We ran isotropic Eliashberg theory in r²SCAN on K2AcNb2O7 [I4/mmm] and found that its isotropic Eliashberg Tc (r2SCAN) is 0.0 K.
When LiSr2PdH6 [P4/mmm, #123] is calculated with isotropic Eliashberg theory in r²SCAN, the isotropic Eliashberg Tc (r2SCAN) is 11.8 K.